PBEsol predicts that zinc-blende CdSe [F-43m] has an energy difference ΔE with respect to the wurtzite phase of -1.14 meV/atom. LDA gives BN [Fmm2] an energy difference ΔE with respect to the wurtzite phase of 47.01 meV/atom. PBE gives CdS [P6$_3$/mmc] (remark: doubtful: it includes the strain energy of another functional's geometry) an energy difference ΔE with respect to the wurtzite phase of 175.4 meV/atom.